Calculated properties

1. Cd-doped cubic BN (F-43m) with 6.25% of the B sites substituted (5.3×10²¹ cm⁻³), periodic charge-neutral doping, pristine r2SCAN lattice constants, SOC not included: HSE06 on r²SCAN geometries (remark: not checked against measurements; its carriers are neither clearly free nor bound) shift of the conduction band edge on doping (aligned at the host's cores) 0.321 eV, spectral weight kept by the conduction band edge 86 %, share of the conduction band edge on Cd 13 %, spin splitting of the conduction band edge (minority minus majority) 0.027 eV
2. (Ca, Ta) co-doped monoclinic Hf0.5Zr0.5O2 (P21/c) with 6.25% Ca and 12.5% Ta on the cation sites, fully relaxed, single Hf13Zr13Ta4Ca2O64 SQS: HSE mean static permittivity (at fixed strain) 18.9, lowest principal static permittivity (at fixed strain) 15.6, middle principal static permittivity (at fixed strain) 19.7, highest principal static permittivity (at fixed strain) 21.5
3. clean monoclinic WO3(001) surface, recoil ejection of WO from the surface, 1.08 nm² cell, 0 K, initial velocity along the outward normal given to the whole WO unit, which is anchored by 5 W-O bonds and whose W sits 1.65 Å below the top atom: r²SCAN (remark: not checked against measurements) frozen-atom removal energy (to take neutral WO far away with every atom frozen) 19.54 eV
4. reaction of RhH(CO)4 with PH3 to form Rh(PH2)(CO)4 and H2 in the gas phase: CCSD(T)//ωB97X-D3(BJ) (remark: the same calculation in ωB97M-V missed its lab check on transition metals' reaction enthalpies) reaction enthalpy at 298 K 2.6 kJ/mol
5. a-InZnO (In:Zn = 1:2), O vacancy holding one H (charge 0; with one electron trapped on metals): r²SCAN (remark: not checked against measurements; a learned potential made the glass; such forms are almost never the stable ones; most sites may ionize in a larger cell) standard deviation of the whole ESR pattern from In, Ga and H hyperfine splittings (mean over 9 sites) 184.2 mT, standard deviation of the whole ESR pattern from In, Ga and H hyperfine splittings (lowest of 9 sites) 6.8 mT, standard deviation of the whole ESR pattern from In, Ga and H hyperfine splittings (highest of 9 sites) 548.3 mT, scatter (1σ) of the standard deviation of the whole ESR pattern from In, Ga and H hyperfine splittings (over 9 sites) 173.1 mT
6. amorphous In-Ga-Zn oxide (In:Ga:Zn = 3:1:2), O atom (bonded to 1 In, 1 Ga and 2 Zn; 3.43 Å from the defect) at an O vacancy holding one H (charge +1; as H on metal; the missing O was bonded to 3 In and 1 Ga; nearest metals Ga at 1.9 Å, In at 2.2 Å, In at 2.3 Å, In at 2.7 Å and Zn at 3.0 Å): HSE06 on r²SCAN geometries (remark: such values missed their lab check; a learned potential made the glass) quadrupole coupling C_Q of ¹⁷O -2.56 MHz
7. IrO2 (iridium(IV) oxide) in P42/mnm, no. 136, rutile structure, shear on the (001) plane in the [010] direction, remaining stresses relaxed to zero: RPBE (remark: the same calculation in r2SCAN missed its lab check; the crystal gives way abruptly) ideal shear strength (first peak of the true stress) 35.2 GPa
8. GaAs (gallium monoarsenide) in F-43m, no. 216, Li interstitial at the As core of the perfect 60° dislocation, Burgers vector 1/2⟨110⟩, line along ⟨110⟩, glide plane (111), core structure: glide set, with a 5/7 ring and a single period, one defect per 16.0 Å of line: HSE06 on r²SCAN geometries (remark: not checked against measurements) most stable charge state (at the core, Fermi level at mid-gap) 1 e, most stable charge state (in the bulk, Fermi level at mid-gap) 1 e
9. Hf0.75Zr0.25O2:Al (Pca2₁, 6.25% cation-site substitution, 1.56% of O sites vacant for charge balance), stress-free boundary conditions, one quasirandom Hf23Zr7Al2O63 simulation cell, whole-cell polarization switching that swaps polar and spacer layers: r²SCAN+rVV10 (remark: this method missed its lab check; real films switch at far lower fields) intrinsic coercive field from the path's steepest slope (forward) 9.6 MV/cm, intrinsic coercive field from the path's steepest slope (backward) 7.4 MV/cm
10. perovskite-type CaTiO3 with 1 W on the Ti sublattice and 1 vacancy on the Ca sublattice per 8 formula units, lowest-energy config. found, stress = 0, SG P1, pseudocubic a ≤ b ≤ c: r²SCAN+rVV10 (remark: not checked against measurements; the perovskite cell's tilts and polarity may come from its cation order; the cell is polar, so this may be a frozen ferroelectric's response; includes local shifts around the defects) ionic polarization from formal charges 12.0 μC/cm²
11. Si DB backed by three O atoms near the Si0.5Ge0.5(001)/SiO2 interface, Si0.5Ge0.5 strained to Si, 3.6 Å into the amorphous SiO2 from interface 2, total charge 0, reaction: Si-H + HF → Si-F + H2: HSE06 + transition-state theory with a kT/h prefactor (remark: one path at one site in one model; not checked against measurements) log10 of the zero-point-corrected reverse rate per second (at 125 °C) -22.0, log10 of the zero-point-corrected reverse rate per second (at 400 °C) -7.5
12. MoC in P-6m2, Hf on Mo's site: RPBE on r²SCAN geometries (remark: not checked against measurements) solution energy (against bulk Hf and bulk Mo) 0.61 eV
13. silicon (100)-(2×1) with a single hydrogen on each dimer atom, etch step I(g) → I (on its neighbour Si), with the surface's Si-Si (the named bond) parted, and Si-H formed (the first reaction of I• near the Si-Si dimer bond of (*Si)2(*SiH)SiI), periodic surface cell, 1.18 nm² in area: rev-vdW-DF2//r²SCAN+rVV10 (remark: r2SCAN+rVV10 missed its lab check on barriers; a barrierless path may exist; another bond may react more easily; semilocal DFT tends to lower or remove radicals' barriers; the etchant has already bound at the start; the saddle may be that of another motion; without the halogen atom's spin-orbit coupling) transition-state energy (relative to the separated reactants) -0.66 eV
14. a-InGaZnO4 (cooling rate 3 K/ps), O atom (neighbours Ga at 1.81 Å (which has 4 O), In at 2.15 Å (5 O), In at 2.17 Å (7 O)), melt-quench model no. 6, without defects, 1 eV smearing, energy calibration from the experimental ZnO peak position: r²SCAN with a full core hole (remark: such values missed their lab check; a learned potential made the glass) onset of the O K-edge absorption (where the cross-section reaches 0.25 Mb) 531.58 eV, centroid of the O K-edge absorption (over 528 to 548 eV) 538.49 eV, peak energy of the O K-edge absorption (1st of 3 peaks) 534.3 eV, peak energy of the O K-edge absorption (2nd of 3 peaks) 538.8 eV, peak energy of the O K-edge absorption (3rd of 3 peaks) 545.5 eV
15. single F adatom on monolayer MoSe2: GGA-PBEsol (remark: the same calculation in r2SCAN+rVV10 missed its lab check on barriers) hopping diffusion barrier in the easiest direction 0.195 eV
16. PbSe (lead monoselenide) in Fm-3m, no. 225, (111) cleavage, complementary Se- and Pb-terminated surfaces, initial interplanar distance 1.78 Å at the cleavage plane: HSE06 on r²SCAN geometries (remark: not checked against measurements; may depend on the slab's thickness) relaxed work of separation (both faces together, in the 1×1 cell) 1.865 J/m²
17. V_O + 2 H near the m-HfO2(001)/a-SiO2 interface, d = 2.5 Å from interface 1 into m-HfO2: HSE (remark: one site in one model; not checked against measurements) binding energy (positive if bound) relative to 2 free H atoms (Fermi level at the CBM of monoclinic HfO2) 5.68 eV
18. NiSi2 (nickel disilicide) in Fm-3m, no. 225, W_Ni: r²SCAN Bader charge of W -0.34 e, magnetic moment of W 0 μB, relaxation volume 8.5 Å³, shortest W-Si distance 2.43 Å
19. ZrO2 in the polar orthorhombic Pca2_1 phase, (101)-oriented layer strained biaxially by +2%, whole-crystal polarization flip by way of the tetragonal polymorph: GGA-PBEsol (remark: the same calculation in r2SCAN+rVV10 missed its lab check; real films switch at far lower fields) intrinsic coercive field from the path's steepest slope (forward) 7.5 MV/cm, intrinsic coercive field from the path's steepest slope (backward) 7.5 MV/cm
20. CHC(O)CHC(O)O adsorbed on the Pt (111) facet: optB88-vdW//rev-vdW-DF2 (remark: the same calculation in rev-vdW-DF2 missed its lab check) formation energy (against CH4(g), H2O(g) and H2(g)) 6.32 eV
21. WSi2 (tungsten silicide) in I4/mmm, no. 139, isolated 1.14 nm thick (110) slab, 5 atomic planes, ordered array of 5.6 O adatoms per nm² on the upper surface: RPBE on rescaled r²SCAN geometries (remark: this method missed its lab check on elements' work functions) work function (mean of the top and bottom faces) 4.43 eV
22. C in place of one Ti atom 0.8 Å below the Si/Ti-terminated TiSi(210) surface, axes b < c < a, C relaxes off the site: RPBE on rescaled rev-vdW-DF2 geometries (remark: the same calculation in rev-vdW-DF2 missed its lab check on pure metals; run without spin, though it may be magnetic; metastable, as the impurity lies lower away from the site) substitution energy (C taken from gaseous CH4 minus 2 H2, Ti returned to solid Ti) 5.37 eV, segregation energy (from the like site 5.1 Å deep, negative if this site is favored) -0.52 eV
23. CCCHCCC(ads) → CCHCC(ads) + C2(ads) on IrAl(110) (Al/Ir termination, Al precoverage 15.6 nm⁻²), slab area 1.02 × 10⁻¹⁴ cm² per cell: rev-vdW-DF2 (remark: this method missed its lab check on clean surfaces' barriers; the barrier may be too high, as the path starts above the reactants' lowest state) energy of the transition state less that on the clean surface, both relative to the gas 0.59 eV
24. Sn at the W(001)/TiN(001) coincidence interface, Γ = 1/0.80 atoms/nm², 8:9 interface supercell, twisted by 45°, TiN lattice strained -0.2% and -0.2%: GGA-PBEsol (remark: the same calculation in r2SCAN missed its lab check; an idealized interface, with no sites tried inside the TiN) Rice-Wang change in the work of separation per solute atom (negative if embrittling) (solute on the TiN fracture surface) 0.78 eV
25. bare hexagonal La2O3(0001), ordered monolayer of the sulfonic acid C18H38O3S (R-SO3H → RSO3* + H*, R = octadecyl, H* on a surface anion), 4.99 molecules per nm², 2 per cell: rev-vdW-DF2 (remark: includes a rearrangement of the surface) number of gauche bonds in the tails 0 per cell, mean number of bonds to the surface 4 per molecule, mean bond length from the molecule's O to the surface's La 2.83 Å
26. fluorine-doped silicate glass (SiOF) with 7 at% F (Si36F8O68 supercell), reaction Si-O + HBr → Si-Br + H-O of one molecule with one Si-O bond, at one 1.59 Å bond picked as typical, with the attacked Si bonded to 1 F and 3 O, and the leaving O to 2 Si at an angle of 153° to the bond: rev-vdW-DF2 on r²SCAN+rVV10 geometries (remark: the same calculation in r2SCAN+rVV10 missed its lab check on reaction energies; the glass is a bond-switching model; the attacked bond doesn't fully break) reaction energy (from the free gas and the empty glass, negative if favourable) 1.04 eV
27. α-Ga2O3 in space group R-3c with H on 1.04% of its O sites, N(H) = 6.5×10²⁰ cm⁻³, periodic array of neutral dopants, at the undoped r2SCAN lattice, site symmetry 2: r²SCAN (remark: not checked against measurements) mean nearest-neighbor distance of H 2.127 Å, shortest nearest-neighbor distance of H 1.841 Å, longest nearest-neighbor distance of H 2.413 Å, displacement of H from the lattice site 0.28 Å, mean nearest-neighbor distance of the replaced atom in the undoped host 1.999 Å
28. post-reaction complex for the gas-phase ligand metathesis RuHCl3 + BH3 → RuH2Cl2 + BH2Cl, spin-zero state: PBE0-D3(BJ)//ωB97X-D3(BJ) (remark: not checked against measurements; a ground state's spin is unsure) enthalpy at 298 K relative to the separated reactants -148.5 kJ/mol
29. SiO2(101) (α-cristobalite, 4.9 single silanols/nm²), band of the Si-O stretch of O bonded to Mo and Si (mixed with the Mo-O stretch of O bonded to Mo and Si; one mode per cell) at the reacting site after the step O-MoCl4* + NH3 → O-MoCl3(NH2)* + HCl (earlier: MoCl5 binds at O-H and loses Cl as HCl), computational cell 1.6 nm² in area: rev-vdW-DF2 (remark: the product may have lower forms) mean length of the stretching bonds 1.673 Å
30. corundum (aluminum(III) oxide), Ta_i, charge +1, spin 1, about S6 symmetry, nucleus: Al with 6 O at 1.83 to 1.98 Å, 3.69 Å from the atom with the most spin, mean of 6 alike: DD-PBE0 on HSE06 geometries (remark: the sign means little, as η is near 1) quadrupole coupling eQVzz/h of ²⁷Al 3.25 MHz
31. the aqueous cleavage of the Si-C bond of Si(OH)3-CF3 (a cluster model of a low-k film, as made or after a plasma) by OH⁻, 3 further explicit waters, etchant at 1 mol/L, associative path: B3LYP-D4/C-PCM (remark: this method missed its lab check) Gibbs energy rise at 25 °C (between the two points that set ωB97M-V's barrier) 63.6 kJ/mol
32. amorphous Ga-Zn oxide (Ga:Zn = 1:2), O atom (bonded to 1 Ga and 3 Zn at 1.83 to 2.26 Å), defect-free, quenched sample 4: r²SCAN (remark: such values missed their lab check; a learned potential made the glass; the sign means little, as η is near 1) quadrupole coupling C_Q of ¹⁷O 3.77 MHz, field-gradient asymmetry η 0.90